Relaxed structures from a DFT study of dmap adsorbed on Al/Ni-terminated NiAl(110) precovered with 6.4 O per nm²

They can include metastable forms and reference structures, such as a clean host or a free molecule. Learned potentials proposed many of the starting structures, and made any amorphous part.

A slab (Al32C5H12NNi32O7), relaxed in rev-vdW-DF2 with the first 32 atoms held:
89
Lattice="9.9787 0 0 -3.3262 9.408 0 0 0 25" pbc="T T F"
Ni 0 0 6
Al 2.495 0 6
Ni 4.989 0 6
Al 7.484 0 6
Al -0.832 2.352 6
Ni 1.663 2.352 6
Al 4.158 2.352 6
Ni 6.652 2.352 6
Ni -1.663 4.704 6
Al 0.832 4.704 6
Ni 3.326 4.704 6
Al 5.821 4.704 6
Al -2.495 7.056 6
Ni 0 7.056 6
Al 2.495 7.056 6
Ni 4.989 7.056 6
Al 0.832 1.176 8.037
Ni 3.326 1.176 8.037
Al 5.821 1.176 8.037
Ni 8.316 1.176 8.037
Ni 0 3.528 8.037
Al 2.495 3.528 8.037
Ni 4.989 3.528 8.037
Al 7.484 3.528 8.037
Al -0.832 5.88 8.037
Ni 1.663 5.88 8.037
Al 4.158 5.88 8.037
Ni 6.653 5.88 8.037
Ni -1.663 8.232 8.037
Al 0.832 8.232 8.037
Ni 3.326 8.232 8.037
Al 5.821 8.232 8.037
Al 2.487 0.008 10.012
Al 7.452 0.017 10.02
Al 4.14 2.384 10.036
Al 9.118 2.364 10.02
Al 0.814 4.726 10.037
Al 5.794 4.723 10.029
Al 2.464 7.069 10
Al 7.456 7.065 10.029
Ni 0.008 0.026 10.054
Ni 4.966 0.023 10.07
Ni 1.642 2.342 10.072
Ni 6.629 2.362 10.097
Ni 8.294 4.72 10.098
Ni -0.015 7.067 10.094
Ni 4.959 7.068 10.063
Ni 3.293 4.731 10.162
Ni 3.186 1.26 11.884
Ni 8.156 1.261 11.9
Ni -0.171 3.632 11.884
Ni 4.793 3.712 11.93
Ni 1.61 6.005 11.907
Ni 6.392 6.036 11.941
Ni 3.267 8.188 11.886
Ni -1.791 8.352 11.872
Al 5.691 8.328 12.172
Al 2.377 3.572 12.298
Al 0.736 1.216 12.398
Al 5.761 1.226 12.403
Al 7.376 3.616 12.376
Al -0.952 5.95 12.353
Al 0.805 8.266 12.438
Al 4.082 6.04 12.76
O 4.38 0.443 13.223
O 9.357 0.366 13.211
O 1.026 2.786 13.204
O 6.005 2.812 13.207
O 7.655 5.179 13.226
O -0.626 7.499 13.202
O 2.583 5.024 13.515
H 0.273 4.348 14.865
H 0.425 6.139 14.922
N 4.485 6.212 14.904
H 6.205 7.442 14.864
H 4.654 8.33 14.938
H 4.84 4.103 15.009
C 2.308 5.056 14.958
H 6.286 5.119 15.01
H 2.641 7.171 15.18
C 0.838 5.188 15.289
C 5.197 7.446 15.3
H 2.69 4.099 15.351
C 5.261 5.041 15.39
C 3.123 6.225 15.484
H 0.718 5.164 16.385
H 5.286 7.494 16.4
H 5.263 5.032 16.495
H 3.174 6.198 16.588

A slab (Al32C5H12NNi32O7), relaxed in rev-vdW-DF2 with the first 32 atoms held:
89
Lattice="9.9787 0 0 -3.3262 9.408 0 0 0 25" pbc="T T F"
Ni 0 0 6
Al 2.495 0 6
Ni 4.989 0 6
Al 7.484 0 6
Al -0.832 2.352 6
Ni 1.663 2.352 6
Al 4.158 2.352 6
Ni 6.652 2.352 6
Ni -1.663 4.704 6
Al 0.832 4.704 6
Ni 3.326 4.704 6
Al 5.821 4.704 6
Al -2.495 7.056 6
Ni 0 7.056 6
Al 2.495 7.056 6
Ni 4.989 7.056 6
Al 0.832 1.176 8.037
Ni 3.326 1.176 8.037
Al 5.821 1.176 8.037
Ni 8.316 1.176 8.037
Ni 0 3.528 8.037
Al 2.495 3.528 8.037
Ni 4.989 3.528 8.037
Al 7.484 3.528 8.037
Al -0.832 5.88 8.037
Ni 1.663 5.88 8.037
Al 4.158 5.88 8.037
Ni 6.653 5.88 8.037
Ni -1.663 8.232 8.037
Al 0.832 8.232 8.037
Ni 3.326 8.232 8.037
Al 5.821 8.232 8.037
Al 2.459 0.011 10.032
Al 7.475 0.008 10.009
Al 4.134 2.372 10.031
Al 9.134 2.38 10.044
Al 0.808 4.718 10.032
Al 5.803 4.726 10.04
Ni -0.026 7.065 10.05
Al 2.46 7.061 10.043
Al 7.461 7.072 9.962
Ni 5 0.03 10.053
Ni 9.955 0.008 10.067
Ni 6.633 2.342 10.077
Ni 1.652 2.353 10.094
Ni 3.313 4.727 10.108
Ni 4.952 7.078 10.063
Ni 8.287 4.72 10.163
Ni 8.165 1.246 11.879
Ni 3.175 1.258 11.9
Ni -0.166 3.698 11.917
Ni 4.833 3.657 11.915
Ni 6.677 6.015 11.852
Ni -1.741 8.133 11.889
Ni 3.214 8.35 11.875
Ni 1.354 6.033 11.957
Al 0.702 8.325 12.155
Al 7.351 3.604 12.332
Al 0.772 1.219 12.373
Al 5.728 1.223 12.401
Al 2.395 3.621 12.394
Al 4.053 5.932 12.399
Al 5.828 8.225 12.495
Al -0.95 6.057 12.893
O 4.373 0.354 13.209
O 9.376 0.437 13.211
O 1.04 2.788 13.213
O 6.012 2.787 13.225
O 2.633 5.193 13.232
O 4.365 7.493 13.217
O 8.21 4.522 13.715
H 1.601 6.53 14.859
H 0.784 8.129 14.894
H -0.693 2.387 15.029
N -0.516 6.45 15.002
H -1.568 8.279 15.064
H 7.508 2.268 15.176
C 8.265 4.293 15.152
H 0.405 4.589 15.288
H 7.387 6.845 15.304
C 0.78 7.109 15.302
C 8.396 2.823 15.502
C -1.614 7.288 15.538
H 7.325 4.694 15.569
C -0.514 5.099 15.619
H 0.915 7.172 16.397
H 8.484 2.72 16.595
H -1.51 7.396 16.632
H -0.5 5.183 16.721

A slab (Al32C5H12NNi32O7), relaxed in rev-vdW-DF2 with the first 32 atoms held:
89
Lattice="9.9787 0 0 -3.3262 9.408 0 0 0 25" pbc="T T F"
Ni 0 0 6
Al 2.495 0 6
Ni 4.989 0 6
Al 7.484 0 6
Al -0.832 2.352 6
Ni 1.663 2.352 6
Al 4.158 2.352 6
Ni 6.652 2.352 6
Ni -1.663 4.704 6
Al 0.832 4.704 6
Ni 3.326 4.704 6
Al 5.821 4.704 6
Al -2.495 7.056 6
Ni 0 7.056 6
Al 2.495 7.056 6
Ni 4.989 7.056 6
Al 0.832 1.176 8.037
Ni 3.326 1.176 8.037
Al 5.821 1.176 8.037
Ni 8.316 1.176 8.037
Ni 0 3.528 8.037
Al 2.495 3.528 8.037
Ni 4.989 3.528 8.037
Al 7.484 3.528 8.037
Al -0.832 5.88 8.037
Ni 1.663 5.88 8.037
Al 4.158 5.88 8.037
Ni 6.653 5.88 8.037
Ni -1.663 8.232 8.037
Al 0.832 8.232 8.037
Ni 3.326 8.232 8.037
Al 5.821 8.232 8.037
Al 2.496 0.007 10.034
Al 7.468 0.019 10.024
Al 4.108 2.361 10.048
Al 9.105 2.36 10.007
Al 0.81 4.735 10.005
Al 5.797 4.724 10.021
Ni 8.275 4.708 10.049
Al 2.458 7.083 10.028
Al 7.473 7.077 10.029
Ni 4.994 0.04 10.07
Ni 9.962 -0.001 10.076
Ni 1.618 2.356 10.077
Ni 6.628 2.364 10.087
Ni 3.314 4.741 10.073
Ni 4.973 7.08 10.112
Ni -0.027 7.073 10.163
Ni 8.164 1.296 11.906
Ni -0.068 3.577 11.852
Ni 4.853 3.653 11.878
Ni 1.491 6.007 11.937
Ni 6.519 5.994 11.896
Ni -1.799 8.34 11.899
Ni 3.171 8.338 11.9
Ni 3.022 1.303 11.972
Al 2.343 3.606 12.228
Al 5.639 1.226 12.341
Al 0.665 1.301 12.277
Al -0.902 5.97 12.316
Al 7.423 3.584 12.425
Al 4.067 5.948 12.381
Al 5.711 8.304 12.398
Al 1.016 8.134 13.113
O 4.242 0.504 13.24
O 9.378 0.452 13.245
O 6.02 2.77 13.193
O 2.742 5.057 13.218
O 7.743 5.159 13.219
O 4.358 7.489 13.272
O -0.719 7.485 13.55
H 6.841 7.092 14.839
C -1.009 7.365 14.996
H -2.638 8.803 15.039
H 1.251 5.81 15.183
H -0.865 6.3 15.241
N 1.393 7.943 15.169
H 3.331 8.781 15.178
H 2.889 6.462 15.276
C -2.425 7.766 15.335
H 5.326 0.557 15.389
H -0.184 9.292 15.494
C 1.86 6.609 15.621
C 0.031 8.231 15.696
C 2.359 8.964 15.656
H -2.576 7.671 16.423
H 1.818 6.558 16.723
H 0.002 8.06 16.788
H 2.463 8.882 16.751

A slab (Al32C5H12NNi32O7), relaxed in rev-vdW-DF2 with the first 32 atoms held:
89
Lattice="9.9787 0 0 -3.3262 9.408 0 0 0 25" pbc="T T F"
Ni 0 0 6
Al 2.495 0 6
Ni 4.989 0 6
Al 7.484 0 6
Al -0.832 2.352 6
Ni 1.663 2.352 6
Al 4.158 2.352 6
Ni 6.652 2.352 6
Ni -1.663 4.704 6
Al 0.832 4.704 6
Ni 3.326 4.704 6
Al 5.821 4.704 6
Al -2.495 7.056 6
Ni 0 7.056 6
Al 2.495 7.056 6
Ni 4.989 7.056 6
Al 0.832 1.176 8.037
Ni 3.326 1.176 8.037
Al 5.821 1.176 8.037
Ni 8.316 1.176 8.037
Ni 0 3.528 8.037
Al 2.495 3.528 8.037
Ni 4.989 3.528 8.037
Al 7.484 3.528 8.037
Al -0.832 5.88 8.037
Ni 1.663 5.88 8.037
Al 4.158 5.88 8.037
Ni 6.653 5.88 8.037
Ni -1.663 8.232 8.037
Al 0.832 8.232 8.037
Ni 3.326 8.232 8.037
Al 5.821 8.232 8.037
Al 2.457 0.025 10.029
Al 7.458 0.011 9.995
Ni 6.614 2.339 10.043
Al 4.119 2.375 10.042
Al 9.12 2.381 10.007
Al 0.807 4.727 10.023
Al 5.783 4.729 10.02
Al 2.462 7.072 10.013
Al 7.446 7.093 10.031
Ni 4.981 0.032 10.057
Ni 1.624 2.365 10.124
Ni 3.304 4.732 10.105
Ni 8.285 4.759 10.116
Ni -0.051 7.076 10.124
Ni 4.979 7.101 10.115
Ni 6.607 9.404 10.11
Ni 8.125 1.281 11.838
Ni 3.155 1.275 11.933
Ni 4.842 3.649 11.919
Ni -0.231 3.691 11.907
Ni 6.629 5.862 11.906
Ni 1.441 6.047 11.921
Ni -1.644 8.266 11.932
Ni 3.165 8.37 11.856
Al 7.344 3.571 12.163
Al 0.741 8.337 12.218
Al 5.71 1.25 12.437
Al 0.741 1.286 12.376
Al 2.363 3.603 12.373
Al 4.058 5.949 12.361
Al -0.919 5.935 12.487
Al 5.734 8.288 12.511
O 9.306 0.521 13.157
O 6.086 2.818 13.235
O 0.975 2.85 13.24
O 2.686 5.16 13.195
O 4.283 7.518 13.199
O 4.357 0.389 13.253
O 7.025 7.36 13.447
H -1.021 3.663 14.737
N -0.886 5.771 14.68
H 7.373 4.492 14.78
H 1.001 4.805 14.784
H 1.079 6.583 14.832
C 7.036 7.202 14.891
H -0.909 7.846 15.016
C -1.567 4.53 15.133
H 6.408 6.32 15.109
C 0.516 5.704 15.172
C -1.509 6.964 15.306
H 5.428 8.59 15.355
H -2.922 9.308 15.455
C 6.469 8.399 15.643
H -1.562 4.488 16.237
H 0.508 5.679 16.276
H -1.45 6.858 16.406
H 6.493 8.178 16.721

A slab (Al32C5H12NNi32O7), relaxed in rev-vdW-DF2 with the first 32 atoms held:
89
Lattice="9.9787 0 0 -3.3262 9.408 0 0 0 25" pbc="T T F"
Ni 0 0 6
Al 2.495 0 6
Ni 4.989 0 6
Al 7.484 0 6
Al -0.832 2.352 6
Ni 1.663 2.352 6
Al 4.158 2.352 6
Ni 6.652 2.352 6
Ni -1.663 4.704 6
Al 0.832 4.704 6
Ni 3.326 4.704 6
Al 5.821 4.704 6
Al -2.495 7.056 6
Ni 0 7.056 6
Al 2.495 7.056 6
Ni 4.989 7.056 6
Al 0.832 1.176 8.037
Ni 3.326 1.176 8.037
Al 5.821 1.176 8.037
Ni 8.316 1.176 8.037
Ni 0 3.528 8.037
Al 2.495 3.528 8.037
Ni 4.989 3.528 8.037
Al 7.484 3.528 8.037
Al -0.832 5.88 8.037
Ni 1.663 5.88 8.037
Al 4.158 5.88 8.037
Ni 6.653 5.88 8.037
Ni -1.663 8.232 8.037
Al 0.832 8.232 8.037
Ni 3.326 8.232 8.037
Al 5.821 8.232 8.037
Al 7.462 0.008 10.029
Ni 1.626 2.369 10.037
Al 4.16 2.379 10.007
Al 9.128 2.373 10.005
Al 0.807 4.713 10.012
Al 5.79 4.715 10.045
Al 2.465 7.063 10.027
Al 7.453 7.074 10.039
Al -0.834 9.405 9.982
Ni 0.042 0.041 10.057
Ni 4.966 0.026 10.11
Ni 6.652 2.358 10.102
Ni 8.283 4.726 10.111
Ni -0.008 7.049 10.095
Ni 3.297 4.689 10.173
Ni 4.922 7.057 10.155
Ni 3.26 1.212 11.804
Ni 8.215 1.294 11.866
Ni -0.149 3.624 11.882
Ni 1.546 5.928 11.875
Ni 6.445 6.006 11.945
Ni 3.351 8.149 11.937
Ni -1.722 8.375 11.89
Ni 4.811 3.62 11.953
Al 5.77 8.322 12.154
Al 2.414 3.534 12.309
Al 0.788 1.202 12.425
Al 5.712 1.182 12.397
Al 7.392 3.588 12.402
Al -0.934 5.953 12.373
Al 0.799 8.329 12.384
Al 4.129 5.958 12.694
O 9.363 0.375 13.191
O 6.062 2.718 13.247
O 1.05 2.781 13.212
O -0.54 7.492 13.229
O 7.688 5.154 13.25
O 2.162 9.051 13.317
O 2.565 5.063 13.465
H 0.272 4.404 14.85
N 4.509 6.204 14.85
H 6.249 7.405 14.792
C 2.313 5.099 14.916
H 0.437 6.194 14.929
H 4.706 8.319 14.86
H 4.829 4.091 15.004
H 6.291 5.085 15.01
H 2.684 7.213 15.09
C 5.24 7.432 15.227
H 2.696 4.139 15.302
C 0.85 5.235 15.273
C 5.257 5.031 15.372
C 3.143 6.264 15.419
H 5.333 7.492 16.326
H 0.751 5.195 16.37
H 5.24 5.042 16.477
H 3.188 6.258 16.524

A slab (Al32Ni32O6), relaxed in rev-vdW-DF2 with the first 32 atoms held:
70
Lattice="9.9787 0 0 -3.3262 9.408 0 0 0 25" pbc="T T F"
Ni 0 0 6
Al 2.495 0 6
Ni 4.989 0 6
Al 7.484 0 6
Al -0.832 2.352 6
Ni 1.663 2.352 6
Al 4.158 2.352 6
Ni 6.652 2.352 6
Ni -1.663 4.704 6
Al 0.832 4.704 6
Ni 3.326 4.704 6
Al 5.821 4.704 6
Al -2.495 7.056 6
Ni 0 7.056 6
Al 2.495 7.056 6
Ni 4.989 7.056 6
Al 0.832 1.176 8.037
Ni 3.326 1.176 8.037
Al 5.821 1.176 8.037
Ni 8.316 1.176 8.037
Ni 0 3.528 8.037
Al 2.495 3.528 8.037
Ni 4.989 3.528 8.037
Al 7.484 3.528 8.037
Al -0.832 5.88 8.037
Ni 1.663 5.88 8.037
Al 4.158 5.88 8.037
Ni 6.653 5.88 8.037
Ni -1.663 8.232 8.037
Al 0.832 8.232 8.037
Ni 3.326 8.232 8.037
Al 5.821 8.232 8.037
Al 2.484 0.007 10.02
Al 7.459 0.024 10.021
Al 4.145 2.371 10.041
Al 9.126 2.366 10.038
Al 0.8 4.718 10.021
Al 2.464 7.077 9.99
Al 7.462 7.061 10.041
Ni 0.008 0.024 10.07
Ni 4.966 0.017 10.07
Ni 1.643 2.336 10.07
Ni 6.638 2.367 10.109
Ni 3.296 4.704 10.068
Al 5.797 4.721 10.053
Ni 8.296 4.712 10.108
Ni -0.024 7.072 10.07
Ni 4.979 7.084 10.068
Ni 3.18 1.248 11.884
Ni 8.166 1.256 11.912
Ni -0.127 3.641 11.912
Ni 1.649 5.932 11.875
Ni 3.272 8.227 11.876
Ni -1.78 8.344 11.884
Ni 4.752 3.684 11.964
Ni 6.425 6.05 11.964
Al 4.023 5.974 12.212
Al 2.381 3.614 12.26
Al 5.701 8.309 12.261
Al 5.772 1.215 12.45
Al 7.388 3.595 12.431
Al -0.885 5.913 12.45
Al 0.761 1.225 12.464
Al 0.864 8.208 12.517
O 4.362 0.432 13.202
O 9.358 0.382 13.23
O 1.095 2.81 13.23
O 5.982 2.817 13.21
O 7.653 5.18 13.21
O -0.617 7.502 13.202
